DFT results

* intermetallic LaPtCu4 (F-43m, #216): r²SCAN a-axis lattice constant 7.161 Å